First-principles data

Q: What does RPBE ΔSCF on r2SCAN+rVV10 geometries give for a surface Co atom (bonded to 9 Co, and to I of the adsorbate; level with the adsorbate-free surface's top heavy atom; one of 3 alike) beside reacted HI (split into I (on Co) and H (on Co)) on bare Co(0001) (coverage 1.19 per nm²) (remark: its lab check passed, but had no case like this; other products may be lower; about the mean of a spin-split line)?
A: The Co 2p3/2 chemical shift referenced to the substrate's own Co 2p3/2 line is -0.19 eV.